SiMe3(NMe2) adsorbed on fluorinated hexagonal La2O3(0001), with 15.0 F per nm², molecular adsorption, coverage 0.83 nm⁻² / r2SCAN+rVV10 (remark: one of several forms of this termination; the surface is metastable, as it has a lower form) / shortest bond length between an N atom of the adsorbate and an La atom of the surface: 2.76 angstrom / maximum change in Si–N bond length upon adsorption: 0.062 angstrom / maximum change in C–N bond length upon adsorption: 0.031 angstrom / maximum change in C–H bond length upon adsorption: -0.010 angstrom